compound, symmetry, case, theory, remark, computed band gap Eg [eV]
ZrReSe3Te, P3m1, under 6 GPa pressure, r2SCAN+rVV10, -, 0.0
CaZnO2, P3m1, -, PBE0@PBE, -, 4.8
Li2PtP2O7, Imma, -, HSE06@PBE, -, 2.6
Zr3TiO8, Amm2, under 12 GPa pressure, mBJ, -, 3.8
MgI2, -, "sheet, -0.8% uniaxial strain in its plane, at right angles to a shortest lattice vector", PBE+D3(BJ), -, 3.6
NaYF2I2, R3m, -, PBE0, -, 2.2
Cd3Pb3S5Se, P3m1, -, HSE06@PBE, -, 1.1
GeSiC2, P-4m2, -2.25% biaxial (001) strain at constant perpendicular cell length, GLLB-SC, -, 2.4
Nb7WCN5, Amm2, -, HSE03, -, 0.0
HfWO5, Pmn2_1, under 16 GPa pressure, HSE06@PBE, -, 2.3
Al4PAs2Sb, Pmm2, -, PBE+D3(BJ), -, 0.9
MnFe2, P-3m1, +1.5% biaxial strain in the (0001) plane, revTPSS, -, 0.0
MnZrO3, R-3, on the lattice of MnTiO3, r2SCAN+rVV10, -, 2.1
Au2CuSn3, P-3m1, "ε_[1-100] = +2%, uniaxial", PBEsol, -, 0.0
SnSi4C5, P3m1, at 6 GPa, PBEsol+D3, -, 0.4
Li3PS2Se2, Fmm2, -1.5% uniaxial strain along [001], HSE06@PBE, "doubtful: the step to a band edge, which was taken from another method's bands, may not hold here", 2.8